crystal  system  theory  remark  force pulling the OH back (at 4.75 fs) [eV/Å]  force pulling the OH back (at 9.24 fs) [eV/Å]  force pulling the OH back (at 15.04 fs) [eV/Å]  force pulling the OH back (at 21.6 fs) [eV/Å]  force pulling the OH back (at 29.87 fs) [eV/Å]  force pulling the OH back (at 40.35 fs) [eV/Å]
rearranged form of amorphous HfO2 with F, then modified (added HF: 0.8 per nm²)  recoil ejection of OH from the surface, kick along the outward normal to the group OH as a whole, which has 2 O-Hf bonds to the surface and whose O lies 2.52 Å below the highest atom, 1.19 nm² cell at 0 K, one trajectory after a recoil of 11.13 eV  r2SCAN molecular dynamics  a learned potential made the glass  2.23  3.71  5.29  4.11  2.03  1.06